Compound  Space group  Case  Method  Remark  Result
hafnon (hafnium orthosilicate)  -  Mo at an interstitial site (Moᵢ), under the most favourable growth conditions for the dopant, Δμ_Mo = 0 eV relative to the elemental phase  r²SCAN with HSE06 band edges  a lower state may be missing; not checked against measurements  ΔEf(q = -4) with the Fermi energy at the VBM 31.53 eV; defect formation enthalpy with the Fermi energy at midgap 5.99 eV
ceria (cerium dioxide)  -  N at an interstitial site (Nᵢ), under the most favourable growth conditions for the dopant, Δμ_N = -1.03 eV relative to the elemental phase  r²SCAN with HSE06 band edges  a lower state may be missing; not checked against measurements  ΔEf(q = -3) with the Fermi energy at the VBM 14.58 eV; defect formation enthalpy with the Fermi energy at midgap 4.70 eV
3C-silicon carbide  F4̄3m  C-site Gd (Gd(C)), at the chemical-potential limit giving the lowest formation energy, Δμ(Gd) = -1.19 eV, Δμ(C) = 0 eV (elemental references)  r²SCAN with HSE06 band edges  not converged with the cell's size; the guest's 4f shell is frozen; not checked against measurements  ΔEf(q = +2) with the Fermi energy at the VBM 8.12 eV; defect formation enthalpy with the Fermi energy at midgap 10.35 eV
tetragonal perovskite BTO  -  O-site B (B(O)), substitutional 1b site bonded to 2 Ti, mean bond length at the site 2.05 Å, chemical-potential limit that minimises the formation energy, μ_B − μ_B(elemental) = -0.75 eV, μ_O − μ_O(elemental) = -4.61 eV  r²SCAN with HSE06 band edges  the perfect host is probably unstable at 0 K; not converged with the cell's size; not checked against measurements  ΔEf(q = -2) with the Fermi energy at the VBM 10.87 eV
ordered Hf₀.₅Zr₀.₅O₂  P1̄  Zr-site As (As(Zr)), ordered alloy, under the most favorable growth conditions for the defect, Δμ_As = -0.76 eV and Δμ_Zr = -8.04 eV relative to the elemental phases  r²SCAN with HSE06 band edges  not checked against measurements  ΔEf(q = +1) with the Fermi energy at the VBM -0.76 eV; ΔEf(q = 0) with the Fermi energy at the VBM 1.81 eV; ΔEf(q = -1) with the Fermi energy at the VBM 3.68 eV; defect formation enthalpy with the Fermi energy at midgap 0.99 eV
anatase TiO2  I41/amd  Se on O's site, in the growth that favours it most, with chemical potentials relative to the elements of -0.94 eV for Se and -3.99 eV for O  r²SCAN with HSE06 band edges  not checked against measurements  ΔEf(q = +5) with the Fermi energy at the VBM -8.79 eV; ΔEf(q = +4) with the Fermi energy at the VBM -6.73 eV; ΔEf(q = +3) with the Fermi energy at the VBM -4.29 eV; ΔEf(q = +2) with the Fermi energy at the VBM -2.39 eV; ΔEf(q = +1) with the Fermi energy at the VBM 0.47 eV; ΔEf(q = 0) with the Fermi energy at the VBM 2.43 eV
MgAl2O4 spinel  Fd-3m  La on Al's site, in the growth that favours it most, with chemical potentials relative to the elements of -1.4 eV for La and -0.17 eV for Al  r²SCAN with HSE06 band edges + a polaron self-interaction correction  not converged with the cell's size; not checked against measurements  ΔEf(q = +1) with the Fermi energy at the VBM 3.29 eV
cubic Y2O3  Ia-3  interstitial Mo, with the pure elements as reservoirs  DFT-HSE06  a lower state may be missing; a hybrid suits this metal reservoir poorly; not checked against measurements  ΔEf(q = +1) with the Fermi energy at the VBM 0.90 eV; ΔEf(q = 0) with the Fermi energy at the VBM 5.16 eV
α-germanium monotelluride  -  Ge-site Bi (Bi(Ge)), at the chemical-potential limit giving the lowest formation energy, Δμ(Bi) = -0.68 eV, Δμ(Ge) = 0 eV (elemental references)  r²SCAN+rVV10 with HSE06 band edges  not checked against measurements  ΔEf(q = +1) with the Fermi energy at the VBM 0.49 eV; defect formation enthalpy with the Fermi energy at midgap 0.85 eV
zincblende Ge₀.₅Si₀.₅  -  Si-site La (La(Si)), at the chemical-potential limit giving the lowest formation energy, Δμ(La) = -2.26 eV, Δμ(Si) = 0 eV (elemental references)  r²SCAN with HSE06 band edges  not converged with the cell's size; not checked against measurements  ΔEf(q = +1) with the Fermi energy at the VBM 3.77 eV; ΔEf(q = 0) with the Fermi energy at the VBM 4.23 eV; ΔEf(q = -1) with the Fermi energy at the VBM 4.83 eV; defect formation enthalpy with the Fermi energy at midgap 4.23 eV
diamond cubic silicon  Fd3̄m  W substitutional (W(Si)), at the chemical-potential limit giving the lowest formation energy, Δμ(W) = -0.93 eV, Δμ(Si) = 0 eV (elemental references)  r²SCAN with HSE06 band edges  a lower state may be missing; not checked against measurements  ΔEf(q = +1) with the Fermi energy at the VBM 4.84 eV
sinoite (disilicon dinitride oxide)  -  Si-site Ir (Ir(Si)), at the chemical-potential limit giving the lowest formation energy, Δμ(Ir) = -0.01 eV, Δμ(Si) = -1.69 eV (elemental references)  r²SCAN with HSE06 band edges  not converged with the cell's size; an unsure finite-size correction; not checked against measurements  ΔEf(q = -3) with the Fermi energy at the VBM 19.65 eV; ΔEf(q = -4) with the Fermi energy at the VBM 25.70 eV
wurtzite indium(III) nitride  P6₃mc  B at an interstitial site (Bᵢ), B chemical potential of -2.55 eV relative to its elemental reference  r²SCAN with HSE06 band edges + a hydrogenic model with r²SCAN's band mass  an unsure finite-size correction; a lower state may be missing; not checked against measurements  ΔEf(q = +2) with the Fermi energy at the VBM 0.65 eV; ΔEf(q = +1) with the Fermi energy at the VBM 1.30 eV; ΔEf(q = 0) with the Fermi energy at the VBM 1.98 eV
cubic boron phosphide  -  H at an interstitial site (Hᵢ), under the most favourable growth conditions for the dopant, Δμ_H = -0.71 eV relative to the elemental phase  r²SCAN with HSE06 band edges  not checked against measurements  ΔEf(q = +1) with the Fermi energy at the VBM 2.39 eV; ΔEf(q = -1) with the Fermi energy at the VBM 4.77 eV
cubic aluminum antimonide  -  Sb-site Sn (Sn(Sb)), at the chemical-potential limit giving the lowest formation energy, Δμ(Sn) = 0 eV, Δμ(Sb) = -0.48 eV (elemental references)  r²SCAN+rVV10 with HSE06 band edges  the defect may not keep this charge in a larger cell; not checked against measurements  ΔEf(q = +1) with the Fermi energy at the VBM 1.24 eV
ordered In₀.₁₂₅Al₀.₈₇₅N  Cm  Al-site Mg (Mg(Al)), ordered alloy, substitution at a 2a site surrounded by 4 nitrogen atoms on average 1.91 Å away, with magnesium and aluminum chemical potentials of -1.4 and -3.06 eV referenced to the pure elements  r²SCAN with HSE06 band edges  not checked against measurements  ΔEf(q = 0) with the Fermi energy at the VBM 1.63 eV; ΔEf(q = -1) with the Fermi energy at the VBM 2.50 eV; defect formation enthalpy with the Fermi energy at midgap 0.24 eV